DFT results

[r2SCAN meta-GGA] Sr3AgIn, (001) surface slab, ~11 Å thick ({110} of the parent tetragonal lattice) (remark: doubtful): density of states within about 0.2 eV of the Fermi level = 0.893 states/eV per atom
[HSE06 hybrid DFT] MgLa2P2, (100) film, about 12 Å thick (on the ordered crystal's own axes), with Sc for the outermost La: density of states within about 0.2 eV of the Fermi level = 0.413 states/eV per atom
[HSE06 hybrid DFT] tetragonal Nb5IrRh4 (P4/mmm), (1 0 1) face, 11.2 Å thin film: density of states within about 0.2 eV of the Fermi level = 0.569 states/eV per atom
[r2SCAN+SOC] Ca4Ag2InGa (R-3m), (11-20) surface, 10.4 Å film: density of states within about 0.2 eV of the Fermi level = 0.673 states/eV per atom
[HSE06 hybrid DFT] orthorhombic V3B4 (Immm), (0 1 0) face, 4.5 Å thin film: density of states within about 0.2 eV of the Fermi level = 0.367 states/eV per atom
[DFT-LDA] CaY2Te3, (010) film, about 9 Å thick, with Sr for the outermost Ca: density of states within about 0.2 eV of the Fermi level = 0.477 states/eV per atom
[r2SCAN meta-GGA] full-Heusler HfNi2Sn, (1 1 0) face, 4.4 Å thin film: density of states within about 0.2 eV of the Fermi level = 0.737 states/eV per atom
[DFT-LDA] hexagonal Mn3Ni (P6_3/mmc), (10-10) face, 8.5 Å thin film: density of states within about 0.2 eV of the Fermi level = 0.956 states/eV per atom
[AM05] Mg3CuAl3Ge2 (P-62m): density of states within about 0.2 eV of the Fermi level = 0.310 states/eV per atom
[r2SCAN meta-GGA] orthorhombic La5Sn2Ge (Pbam), (0 1 0) face, 12.7 Å thin film: density of states within about 0.2 eV of the Fermi level = 0.858 states/eV per atom
[optB86b-vdW] monoclinic MgRuO4 (P2/c), (0 0 1) face, 7.6 Å thin film: density of states within about 0.2 eV of the Fermi level = 0.612 states/eV per atom
[MS0] hexagonal Zr4SnC2Sb (P-6m2), (11-20) face, 5.1 Å thin film (remark: doubtful): density of states within about 0.2 eV of the Fermi level = 0.552 states/eV per atom
[DFT (PBEsol)] Y3FeAg, (010) surface slab, roughly 8 angstroms thick, using the ordered phase's crystallographic axes, outermost silver atoms replaced by gold: density of states within about 0.2 eV of the Fermi level = 1.093 states/eV per atom, spin polarisation near the Fermi level = -11.16 %, largest spin moment on one atom = 0.383 μB
[HSEsol] orthorhombic V2Ni3 (Cmcm): density of states within about 0.2 eV of the Fermi level = 0.328 states/eV per atom, spin polarisation near the Fermi level = 20.34 %, largest spin moment on one atom = 0.927 μB
[HSE06 hybrid DFT] orthorhombic MnVSb2O8 (Cmmm), (1 0 0) face, 9.7 Å thin film: density of states within about 0.2 eV of the Fermi level = 0.079 states/eV per atom, spin polarisation near the Fermi level = 99.98 %, largest spin moment on one atom = 3.480 μB
[DFT (PBEsol)] SmAuBi2 (P4/nmm), (100) surface, 4.6 Å film: density of states within about 0.2 eV of the Fermi level = 2.659 states/eV per atom, spin polarisation near the Fermi level = 87.71 %, largest spin moment on one atom = 5.489 μB
[vdW-DF-cx] tetragonal Ti2Rh (I4/mmm), (1 1 0) face, 8.6 Å thin film: density of states within about 0.2 eV of the Fermi level = 1.215 states/eV per atom
[DFT (PBEsol)] Ba2LaO3, (001) surface slab, roughly 12 angstroms thick, using the ordered phase's crystallographic axes, outermost barium atoms replaced by calcium: density of states within about 0.2 eV of the Fermi level = 0.358 states/eV per atom
[r2SCAN meta-GGA] hexagonal Hf5In (P-62m): density of states within about 0.2 eV of the Fermi level = 0.650 states/eV per atom
[DFT (PBEsol)] MnCo2 (Cmcm), (001) surface, 9.7 Å film (remark: doubtful): density of states within about 0.2 eV of the Fermi level = 1.414 states/eV per atom, spin polarisation near the Fermi level = -2.53 %, largest spin moment on one atom = 1.753 μB
[DFT (PBEsol)] monoclinic Ca2Zn3Al (Cm), (0 1 0) face, 8.9 Å thin film: density of states within about 0.2 eV of the Fermi level = 0.634 states/eV per atom
[N12] TiMo6 (Fmmm), (100) surface, 7.8 Å film: density of states within about 0.2 eV of the Fermi level = 1.024 states/eV per atom
[r2SCAN meta-GGA] orthorhombic Zr3N2 (Immm), (0 1 0) face, 9.0 Å thin film: density of states within about 0.2 eV of the Fermi level = 0.361 states/eV per atom
[DFT (PBEsol)] hexagonal Ti4GaC2S (P-6m2), (11-20) face, 4.7 Å thin film: density of states within about 0.2 eV of the Fermi level = 0.694 states/eV per atom